crystal & space group & case & theory & result \\
\hline
TiHfCN & R3m & - & DFT (PBE) & lattice constant a 3.156 Å; lattice parameter c 15.41 Å \\
Ta$_4$C$_3$Si & P6$_3$/mmc, hexagonal & point defect As$_\text{Si}$, dopant: As, 16.7% & DFT (r2SCAN) & lattice constant a 3.192 Å; lattice parameter c 22.51 Å; mean distance between the dopant and its 6 nearest neighbours 2.644 Å; relative change in volume per atom 0.196 % \\
ordered In$_{0.5}$Ga$_{0.5}$P$_{0.5}$As$_{0.5}$ & Pm, monoclinic & point defect Sb$_\text{As}$ (site 2 of 3), substituted fraction x = 1/6 & DFT (PBE) & lattice constant a 5.920 Å; lattice constant b 4.151 Å; lattice parameter c 12.46 Å; mean distance between the dopant and its 4 nearest neighbours 2.732 Å; relative change in volume per atom 2.072 % \\
GeNiSi & F$\bar{4}$3m, cubic & - & DFT (PBEsol) & lattice constant a 5.537 Å; theoretical density 6.237 g/cc; average distance from each atom to its closest neighbor 2.398 Å; shortest nearest-neighbor distance 2.398 Å \\
Sn2CGe & P3m1 & - & DFT (PBE) & lattice constant a 3.946 Å; lattice parameter c 6.704 Å; theoretical density 5.916 g/cc; average distance from each atom to its closest neighbor 2.345 Å; shortest nearest-neighbor distance 2.227 Å \\
ordered Sc$_{0.75}$In$_{0.125}$Al$_{0.125}$N & Pmmm, orthorhombic & point defect C$_\text{N}$ (next to 1 Al and 5 Sc), dopant: C, 6.25% & DFT (PBE) & lattice constant a 3.192 Å; lattice constant b 6.358 Å; lattice parameter c 9.051 Å; mean distance between the dopant and its 6 nearest neighbours 2.255 Å; relative change in volume per atom 0.736 % \\
CsSi & I4$_1$/acd, tetragonal & point defect K$_\text{Cs}$ (12-fold site), substituted fraction x = 1/16 & DFT (PBEsol) & lattice constant a 11.16 Å; lattice parameter c 18.18 Å; mean distance between the dopant and its 12 nearest neighbours 3.755 Å; relative change in volume per atom -0.964 % \\
Li$_3$Ag$_3$Sn$_2$ & Pmm2, orthorhombic & point defect Sb$_\text{Sn}$ (site 1 of 2), substituted fraction x = 1/8 & DFT (PBE) & lattice constant a 4.781 Å; lattice constant b 6.148 Å; lattice parameter c 5.019 Å; mean distance between the dopant and its 12 nearest neighbours 2.975 Å; relative change in volume per atom 0.300 % \\